First-principles data

When a free-standing (001) slab of polar orthorhombic (Pca21) ZrO₂ with 6 cation layers (c-axis polar slab, 1×2 periodicity, 2 × (OH⁻ on the positive, H⁺ on the negative face), 1 Al_Zr and 1 F_O per 53 Å² cell, dopants in the top cation layer of the P− surface) is calculated with LDA on r2SCAN+rVV10 geometries (remark: the same calculation in r2SCAN+rVV10 missed its lab check; includes a rearrangement of a face with the dopants in the middle), the segregation energy from the film's middle (negative if favorable) is -1.140 eV per Al. We ran LDA on r2SCAN+rVV10 geometries on a free-standing (010) slab of polar orthorhombic (Pca21) HfO₂ with 6 cation layers (polar axis c, 2×1 cell, bare, doped with 2 Al for Hf and 1 O vacancy per 53 Å² cell, dopants in the second cation layer at the face with the higher vacuum level before doping) (remark: the same calculation in r2SCAN+rVV10 missed its lab check; the doped film is only metastable with the dopants in the middle) and found that its segregation energy from the film's middle (negative if favorable) is -0.083 eV per Al. We ran r2SCAN on r2SCAN+rVV10 geometries on a free-standing (101) film of 6 cation layers cut from anatase (I41/amd) TiO2 (2×1 cell, bare, doped with 1 Al for Ti and 1 F for O per 39 Å² cell, dopants in the outermost cation layer) (remark: the same calculation in r2SCAN+rVV10 missed its lab check) and found that its segregation energy from the film's middle (negative if favorable) is -0.195 eV per Al.